Calculated properties

crystal; symmetry; system; theory; change in distance of the outermost C atoms from the slab midplane on relaxation [Å]; change in distance of the outermost Hf atoms from the slab midplane on relaxation [Å]; change in distance of the outermost N atoms from the slab midplane on relaxation [Å]
C2Hf3N (010) surface; #71; terminated by C2Hf3N over C2Hf3N; DFT-r2SCAN; 0.00; -0.11; -0.04